Calculated properties

2H-NbS2 (P63/mmc), +1.5% uniaxial strain along [1-100], other dimensions held by MS1 -> density of states within about 0.2 eV of the Fermi level 0.910 states/eV per atom
SrPd3Cu2 (P6/mmm) by DFT-r2SCAN -> density of states within about 0.2 eV of the Fermi level 0.383 states/eV per atom
trigonal BaSi2 (P-3m1), +0.8% uniaxial strain along [11-20] by DFT-r2SCAN -> density of states within about 0.2 eV of the Fermi level 0.287 states/eV per atom, mean Fermi velocity 5.726 10⁵ m/s, energy relative to the unstrained cell 0.384 meV/atom, uniaxial stress, positive in tension 0.697 GPa
RhGe2 (Fm-3m) by DFT (LDA) -> density of states within about 0.2 eV of the Fermi level 0.419 states/eV per atom, mean Fermi velocity 7.201 10⁵ m/s